Computed values

We ran HSE06 hybrid DFT on the oxygen–silicon complex (O_{N}–Si_{B}) in hexagonal boron nitride (at the measured lattice, charge +1, spin 1/2, about Cs symmetry, nucleus: B with 3 N at 1.44 to 1.45 Å, 3.21 Å from the atom with the most spin, mean of 2 alike) and found that its ¹¹B nuclear quadrupole coupling eQV_zz/h is 3.70 MHz, its η is 0.05, its local spin population from Voronoi analysis is 0.006 electrons and its integrated p spin density inside the atomic PAW sphere is 0.001 electrons.